At the GGA-PBEsol level, randomly placed Ni atoms on Si sites in Ni2Si (Pnma) (6.2 per 100 lattice sites, or 19% of the Si sites, begun with parallel moments) shows a typical nearest-neighbor distance d(Si–Si) of 3.01 Å, a typical d$_{NN}$(Si→Ni) of 2.29 Å and a typical nearest-neighbor distance d(Ni–Ni) of 2.41 Å.